r2SCAN predicts that rhombohedral Na2CuSnCl6 (#146) has a states at Fermi level with spin-orbit coupling of 0.21 per eV per atom.